First-principles data

We ran PBEsol on Ag8O3S (P-42m) and found that its ρ is 6.894 g/cm3, its average nearest-neighbor distance ⟨dNN⟩ is 2.062 Å, its lattice constant a is 4.722 Å and its average Ag-site bond length (first coordination sphere) is 2.042 Å.